Calculated properties

According to r²SCAN+rVV10, the reaction Zr* + 4 F* + 4 HCOOH(g) → Zr vacancy + Zr(HCOO)4(g) + 4 HF(g) at a top Zr atom (originally bonded to 6 F) on β-ZrF4(100) (1.54 nm² cell) (remark: this method missed its lab check on which materials etch) has an overall ΔE per removed atom of 4.18 eV.
At the ωB97M-V//r²SCAN+rVV10 level, the reaction Sn* + 4 F* + HCl(g) → Sn vacancy + SnF3Cl(g) + HF(g) at a top Sn atom (originally bonded to 6 F) on SnF4(001) (1.65 nm² surface cell) (remark: r2SCAN+rVV10 missed its lab check on which materials etch) shows an overall ΔE per removed atom of 3.85 eV.
At the rev-vdW-DF2//r²SCAN+rVV10 level, the etch reaction ScF3(s) + C2H6(g) → ScF2(C2H5)(g) + HF(g) of bulk ScF3 (space group Pm-3m) (remark: only r2SCAN+rVV10 has a lab check's verdict) shows an overall ΔE per removed atom of 5.79 eV.
At the r²SCAN+rVV10 level, the reaction Ga* + 3 F* + Hacnac(g) → Ga vacancy + GaF2(acnac)(g) + HF(g) (acnac = 4-iminopent-2-en-2-olate) at a top Ga atom (originally bonded to 3 F and 2 O) on fluorinated β-Ga2O3(010), with 11.6 F per nm² (1.37 nm² cell) (remark: this method missed its lab check on which materials etch; the surface is metastable, as it has a lower form) shows an overall ΔE per removed atom of 3.81 eV.
At the ωB97M-V//r²SCAN+rVV10 level, the reaction Ti* + 4 F* + 2 HCl(g) → Ti vacancy + TiF2Cl2(g) + 2 HF(g) at a top Ti atom (originally bonded to 4 O and 2 F) on fluorinated anatase TiO2(101), with 10.3 F per nm² (1.16 nm² surface cell) (remark: r2SCAN+rVV10 missed its lab check on which materials etch) shows an overall ΔE per removed atom of 4.08 eV.
According to HSE06-D3(BJ)//r²SCAN+rVV10, the reaction Zn* + 2 F* + NH3(g) → Zn vacancy + ZnF2(NH3)(g) at a top Zn atom (originally bonded to 5 F) on ZnF2(110) (1.65 nm² cell) (remark: not checked against measurements) has an overall ΔE per removed atom of 2.66 eV.
At the HSE06-D3(BJ)//r²SCAN+rVV10 level, the reaction Hf* + 4 F* + 3 SiBr4(g) → Hf vacancy + HfFBr3(g) + 3 SiFBr3(g) at a top Hf atom (originally bonded to already come out onto the surface, 6.3 Å from its site, and has 6 F) on fluorinated (-111) facet of m-HfO2 carrying 18.3 F per square nanometre (1.31 nm² supercell with the surface rebuilt) (remark: r2SCAN+rVV10 missed its lab check on which materials etch; the surface has many rebuilt forms, and lower ones may exist; the surface is metastable, as it has a lower form) shows an overall ΔE per removed atom of 1.75 eV.
According to r²SCAN+rVV10, the reaction Al* + 3 F* + 2 Zn(C2H5)2(g) → Al vacancy + AlF(C2H5)2(g) + 2 ZnF(C2H5)(g) at a top Al atom (originally bonded to 3 F and 3 O) on fluorinated α-Al2O3(0001), with 10.2 F per nm² (in a rebuilt form of the surface, 1.37 nm² cell) (remark: this method missed its lab check on which materials etch; the starting site has a lower form; the surface has many rebuilt forms, and lower ones may exist) has an overall ΔE per removed atom of 6.10 eV.
At the RPBE//r²SCAN+rVV10 level, the reaction Ni* + 2 Cl* + Htfac(g) → Ni vacancy + NiCl(tfac)(g) + HCl(g) (tfac = trifluoroacetylacetonate) at a top Ni atom (originally bonded to 5 Cl) on NiCl2(10-14) (1.44 nm² surface cell) (remark: r2SCAN+rVV10 missed its lab check on which materials etch) shows an overall ΔE per removed atom of 1.44 eV.
According to RPBE//r²SCAN+rVV10, the reaction Mn* + 2 Cl* + TMEDA(g) → Mn vacancy + MnCl2(TMEDA)(g) (TMEDA = tetramethylethylenediamine) at a top Mn atom (originally bonded to 5 Cl) on MnCl2(10-14) (1.58 nm² cell) (remark: not checked against measurements) has an overall ΔE per removed atom of -0.16 eV.
At the r²SCAN+rVV10 level, the reaction Sn* + 4 F* + Sn(acac)2(g) → Sn vacancy + SnF3(acac)(g) + SnF(acac)(g) at a top Sn atom (originally bonded to 5 O and 1 F) on fluorinated (110)-oriented rutile SnO2 with a surface fluorine concentration of 9.3 atoms nm⁻² (1.29 nm² surface cell) (remark: this method missed its lab check on which materials etch; sensitive to the slab's thickness) shows an overall ΔE per removed atom of 5.21 eV.
At the RPBE//r²SCAN+rVV10 level, the reaction Zr* + 4 F* + CH4(g) → Zr vacancy + ZrF3(CH3)(g) + HF(g) at a top Zr atom (originally bonded to 6 F) on β-ZrF4 (-111) surface (1.80 nm² surface cell) (remark: r2SCAN+rVV10 missed its lab check on which materials etch) shows an overall ΔE per removed atom of 2.84 eV.
According to RPBE//r²SCAN+rVV10, the reaction Co* + 2 PF3(g) → Co(PF3)2(g) at the added Co atom (originally bonded to 3 Co) on Co(0001) + adatom (1.31 nm² surface cell) (remark: not checked against measurements) has an overall ΔE per removed atom of 0.94 eV.
According to HSE06-D3(BJ)//r²SCAN+rVV10, the reaction Al* + 3 F* + 2 Hhfac(g) → Al vacancy + AlF(hfac)2(g) + 2 HF(g) at a top Al atom (originally bonded to 4 F and 2 O) on amorphous AlOF (in a rebuilt form of the surface, 1.39 nm² cell) (remark: r2SCAN+rVV10 missed its lab check on which materials etch; one site of one small amorphous model) has an overall ΔE per removed atom of 4.24 eV.
At the HSE06-D3(BJ)//r²SCAN+rVV10 level, the reaction La* + 3 F* + CO(g) → La vacancy + LaF3(CO)(g) at a top La atom (originally bonded to 9 F) on LaF3(0001) (1.33 nm² surface cell) (remark: not checked against measurements) shows an overall ΔE per removed atom of 5.54 eV.
At the RPBE//r²SCAN+rVV10 level, the reaction Ga* + 3 F* + 3 Hhfac(g) → Ga vacancy + Ga(hfac)3(g) + 3 HF(g) at a top Ga atom (originally bonded to 5 F) on a-GaF3 (1.39 nm² surface cell) (remark: r2SCAN+rVV10 missed its lab check on which materials etch; one site of one small amorphous model) shows an overall ΔE per removed atom of 1.31 eV.